With r2SCAN+rVV10, we obtain for a short-circuited RuAl(110)/Hf0.5Zr0.5O2(001)/RuAl(110) capacitor with a ferroelectric Pca2_1 film (8 cation planes thick, ordered alloy, CsCl-type RuAl strained to fit the film, abrupt single-domain model, polarization counted from cubic fluorite, with 1/2 N added for each outermost cation at its top interface, polarized toward the top interface, at the interface that the polarization points away from) (remark: not checked against measurements) a number of contacts from film Zr to electrode Ru, normalized by interface area of 6.3 per nm², a length of the shortest contact between zirconium in the film and ruthenium in the electrode of 2.70 angstrom, an average Zr–Ru contact length (Zr in the film, Ru in the electrode) of 3.24 angstrom, a number of contacts from film Hf to electrode Ru, normalized by interface area of 6.3 per nm², a length of the shortest contact between hafnium in the film and ruthenium in the electrode of 2.75 angstrom and an average Hf–Ru contact length (Hf in the film, Ru in the electrode) of 3.30 angstrom.